{"formula": "GaRhCoTa", "sg": "F-43m, cubic", "xc": "r2SCAN meta-GGA", "CIELAB lightness": 78, "CIELAB red-green coordinate a*": -7, "b* coordinate in CIELAB colour space": 3, "CIELAB chroma": 7}
{"formula": "Mn2MgS4", "sg": "P2/m, monoclinic", "xc": "r2SCAN meta-GGA", "average QTAIM atomic volume of Mg [Å³]": 5.4, "average QTAIM atomic volume of Mn [Å³]": 10.4, "average QTAIM atomic volume of S [Å³]": 26.0}
{"formula": "Pd2La2GeSb", "sg": "P-6m2, hexagonal", "xc": "r2SCAN meta-GGA", "electron occupation of the 5p subshell per antimony atom": 3.7, "Sb 5p-band center vs. E_F (occupied states) [eV]": -2.61}
{"formula": "PdTbGe2", "sg": "Immm, orthorhombic", "xc": "r2SCAN meta-GGA", "plasma frequency ω_p [eV]": 3.59, "square root of the mean-square Fermi velocity [×10⁵ m/s]": 5.40, "figure of merit ρ_0λ [×10⁻¹⁶ Ω m²]": 22.3, "ω_p,min [eV]": 2.46, "ħω_p (max) [eV]": 4.32, "resistivity–mean free path product along the best axis [×10⁻¹⁶ Ω m²]": 16.1}
{"formula": "KBCF6", "sg": "P21/c, monoclinic", "xc": "r2SCAN meta-GGA", "B quadrupolar coupling constant C_Q (absolute value) [MHz]": 1.10, "frequency of the uppermost B NQR line [MHz]": 0.548, "principal EFG component V_zz at the C site [×10²¹ V/m²]": -6.36, "asymmetry parameter of the electric field gradient at C": 0.05}
{"formula": "Zn9Mg2Sr", "sg": "R-3m, rhombohedral", "xc": "r2SCAN meta-GGA", "hyperbolic window width [eV]": 0.00, "avg. Im ε_inter for λ from 800 to 2500 nm": 60}
{"formula": "Al8Pt3Y3", "sg": "C2/m, monoclinic", "xc": "r2SCAN meta-GGA", "distance between the nearest platinum and aluminum atoms [angstrom]": 2.52, "distance between the nearest yttrium and aluminum atoms [angstrom]": 3.00, "distance between the nearest yttrium and platinum atoms [angstrom]": 3.13}
{"formula": "thallium hexafluorosilicate (Tl2SiF6)", "sg": "Fm-3m, cubic", "xc": "HSE06 hybrid DFT", "calculated minimum direct band gap [eV]": 6.12, "calculated band gap in the presence of spin-orbit coupling [eV]": 5.89, "calculated minimum direct band gap with spin-orbit coupling [eV]": 5.89}
{"formula": "Ba2Ag2Au3", "sg": "Cmcm", "xc": "r2SCAN meta-GGA", "hyperbolic window width [eV]": 0.00, "avg. Im ε_inter for λ from 800 to 2500 nm": 30}
{"formula": "RhBa6P2I3", "sg": "C2/m, monoclinic", "xc": "r2SCAN+rVV10", "energy above the ground-state hull [meV atom⁻¹]": 0.0, "cohesion energy [eV/atom]": 4.02, "theoretical density [g/cm³]": 4.89, "energy of formation including the spin-orbit interaction [eV/atom]": -1.463}
{"formula": "TiHf4N5", "sg": "R-3m, rhombohedral", "xc": "r2SCAN meta-GGA", "elastic stiffness constant C11 [GPa]": 493, "elastic stiffness constant C12 [GPa]": 148, "elastic stiffness constant C13 [GPa]": 191, "elastic stiffness constant C33 [GPa]": 458, "elastic stiffness constant C44 [GPa]": 203, "elastic stiffness constant C14 [GPa]": 43.0}
{"formula": "Mg5RhAu6", "sg": "Immm", "xc": "r2SCAN meta-GGA", "plasma frequency ω_p [eV]": 5.41, "square root of the mean-square Fermi velocity [×10⁵ m/s]": 7.39, "figure of merit ρ_0λ [×10⁻¹⁶ Ω m²]": 13.7, "ω_p,min [eV]": 4.79, "ħω_p (max) [eV]": 5.69, "resistivity–mean free path product along the best axis [×10⁻¹⁶ Ω m²]": 11.8}